First-principles data

[DFT-PBEsol] orthorhombic LaMgRh [Pnma], r²SCAN meta-GGA geometry, axes labelled c, a, b from longest to shortest: ballistic conductance per unit area across the (001) plane = 0.198 ×10¹⁵ S/m², ballistic conductance per unit area across the (100) plane = 0.259 ×10¹⁵ S/m², ballistic conductance per unit area across the (010) plane = 0.337 ×10¹⁵ S/m², ballistic conductance per unit area across the (110) plane = 0.321 ×10¹⁵ S/m², ballistic conductance per unit area across the (101) plane = 0.256 ×10¹⁵ S/m², ballistic conductance per unit area across the (011) plane = 0.334 ×10¹⁵ S/m²
[DFT-r2SCAN] orthorhombic Li2BaSi [Pmmn], structure optimized with r2SCAN, axes chosen so that b > c > a (remark: its Fermi surface is small, so slight doping could change this greatly): ballistic conductance per unit area across the (111) plane = 0.0383 ×10¹⁵ S/m²
[DFT-PBEsol] orthorhombic W3CoB3 [Cmcm], structure optimized with r2SCAN, axes chosen so that c > b > a: ballistic conductance per unit area across the (001) plane = 0.515 ×10¹⁵ S/m², ballistic conductance per unit area across the (100) plane = 0.434 ×10¹⁵ S/m², ballistic conductance per unit area across the (010) plane = 0.347 ×10¹⁵ S/m², ballistic conductance per unit area across the (110) plane = 0.429 ×10¹⁵ S/m², ballistic conductance per unit area across the (101) plane = 0.444 ×10¹⁵ S/m², ballistic conductance per unit area across the (011) plane = 0.429 ×10¹⁵ S/m²
[r2SCAN+SOC] CoPtO2 delafossite, geometry optimized at the r²SCAN level: ballistic conductance per unit area across the (0001) plane = 0.00829 ×10¹⁵ S/m², ballistic conductance per unit area across the (10-10) plane = 0.402 ×10¹⁵ S/m², ballistic conductance per unit area across the (11-20) plane = 0.440 ×10¹⁵ S/m², ballistic conductance per unit area across the (10-11) plane = 0.399 ×10¹⁵ S/m²
[r2SCAN+SOC] CaAg2 [Imma], r2SCAN structure, axes a < b < c: ballistic conductance per unit area across the (001) plane = 0.472 ×10¹⁵ S/m², ballistic conductance per unit area across the (100) plane = 0.543 ×10¹⁵ S/m², ballistic conductance per unit area across the (010) plane = 0.410 ×10¹⁵ S/m², ballistic conductance per unit area across the (110) plane = 0.538 ×10¹⁵ S/m², ballistic conductance per unit area across the (101) plane = 0.537 ×10¹⁵ S/m², ballistic conductance per unit area across the (011) plane = 0.440 ×10¹⁵ S/m²
[r2SCAN+SOC] ZrPdGe [Pnma], r2SCAN structure, axes b < a < c (remark: its Fermi surface is small, so slight doping could change this greatly): ballistic conductance per unit area across the (001) plane = 0.0342 ×10¹⁵ S/m², ballistic conductance per unit area across the (100) plane = 0.0344 ×10¹⁵ S/m², ballistic conductance per unit area across the (010) plane = 0.0490 ×10¹⁵ S/m², ballistic conductance per unit area across the (110) plane = 0.0470 ×10¹⁵ S/m², ballistic conductance per unit area across the (101) plane = 0.0347 ×10¹⁵ S/m², ballistic conductance per unit area across the (011) plane = 0.0463 ×10¹⁵ S/m²
[DFT-r2SCAN] cubic Sc4Rh7Ge6 [Im-3m], geometry optimized at the r²SCAN level: ballistic conductance per unit area across the (001) plane = 0.341 ×10¹⁵ S/m², ballistic conductance per unit area across the (110) plane = 0.357 ×10¹⁵ S/m², ballistic conductance per unit area across the (111) plane = 0.360 ×10¹⁵ S/m²
[DFT-PBEsol] tetragonal LaIrIn5 [P4/mmm], geometry optimized at the r²SCAN level: ballistic conductance per unit area across the (001) plane = 0.345 ×10¹⁵ S/m², ballistic conductance per unit area across the (100) plane = 0.439 ×10¹⁵ S/m², ballistic conductance per unit area across the (110) plane = 0.473 ×10¹⁵ S/m², ballistic conductance per unit area across the (101) plane = 0.425 ×10¹⁵ S/m², ballistic conductance per unit area across the (111) plane = 0.456 ×10¹⁵ S/m²